Computed values

At the HSE06+D3(BJ) level, monoclinic Zr2SSe2Te in Pm, monoclinic (+2.4% uniaxial strain parallel to [001]) shows a calculated minimum direct energy gap of 0.412 eV, a strain-induced change in total energy of 4.624 meV atom⁻¹ and a uniaxial stress (+ tensile, − compressive) of 2.518 GPa.

According to LDA, orthorhombic In2Al2AsSb3 in Pmm2, orthorhombic (remark: doubtful) has a CBM effective mass of 0.04 m0.